the gas-phase reaction Cu2Cl2 → 2 CuCl; PBE0-D3(BJ) (remark: not checked against measurements); enthalpy change of dissociation at 298 K: 208.7 kJ mol⁻¹; reaction entropy change, ΔSr, at 298 K and 1 bar: 139 J/(mol K)
gas-phase reaction [BaH2]2 → 2 BaH2; ωB97M-V//PBE0-D3(BJ) (remark: not checked against measurements); Δ_dissH(298 K): 228.1 kJ mol⁻¹; ΔG (298 K, 1 bar): 174 kJ mol⁻¹; ΔG (500 K, 1 bar): 137 kJ mol⁻¹; ΔG (700 K, 1 bar): 100 kJ mol⁻¹
gas-phase reaction [AlMe2(OEt)]2 → 2 AlMe2(OEt); r²SCAN-D4//PBE0-D3(BJ) (remark: not checked against measurements); Δ_dissH(298 K): 251.2 kJ mol⁻¹
gas-phase reaction [Ga(vinyl)3]2 → 2 Ga(vinyl)3; r²SCAN-D4//PBE0-D3(BJ) (remark: not checked against measurements; the dimer is a loose pair); Δ_dissH(298 K): 64.3 kJ mol⁻¹
gas-phase reaction [Hf(OH)4]2 → 2 Hf(OH)4; ωB97M-V//PBE0-D3(BJ) (remark: not checked against measurements); Δ_dissH(298 K): 147.5 kJ mol⁻¹; ΔG (298 K, 1 bar): 78 kJ mol⁻¹; ΔG (500 K, 1 bar): 30 kJ mol⁻¹; ΔG (700 K, 1 bar): -17 kJ mol⁻¹
gas-phase reaction [ZnHBr]2 → 2 ZnHBr; ωB97M(2)//PBE0-D3(BJ) (remark: not checked against measurements); Δ_dissH(298 K): 68.7 kJ mol⁻¹
gas-phase reaction [BiI3]2 → 2 BiI3; CCSD(T)//PBE0-D3(BJ) (remark: not checked against measurements); Δ_dissH(298 K): 48.8 kJ mol⁻¹
gas-phase reaction [Ga(NH2)]2 → 2 Ga(NH2); CCSD(T)//PBE0-D3(BJ) (remark: not checked against measurements); Δ_dissH(298 K): 82.6 kJ mol⁻¹
gas-phase reaction [Ga(nPr)3]2 → 2 Ga(nPr)3; ωB97M-V//PBE0-D3(BJ); Δ_dissH(298 K): 14.9 kJ mol⁻¹; ΔG (298 K, 1 bar): -36 kJ mol⁻¹; ΔG (500 K, 1 bar): -74 kJ mol⁻¹; ΔG (700 K, 1 bar): -112 kJ mol⁻¹
gas-phase reaction [ZnCl(OAc)]2 → 2 ZnCl(OAc); PBE0-D3(BJ) (remark: not checked against measurements); Δ_dissH(298 K): 112.4 kJ mol⁻¹; ΔS(298 K, 1 bar) for the reaction: 183 J/(mol K)
gas-phase reaction [Y(tBu)3]2 → 2 Y(tBu)3; PBE0-D3(BJ) (remark: not checked against measurements); Δ_dissH(298 K): 181.2 kJ mol⁻¹; ΔS(298 K, 1 bar) for the reaction: 248 J/(mol K)
gas-phase reaction [Ge(OH)2]2 → 2 Ge(OH)2; ωB97M-V//PBE0-D3(BJ) (remark: not checked against measurements); Δ_dissH(298 K): 93.3 kJ mol⁻¹; ΔG (298 K, 1 bar): 41 kJ mol⁻¹; ΔG (500 K, 1 bar): 5 kJ mol⁻¹; ΔG (700 K, 1 bar): -29 kJ mol⁻¹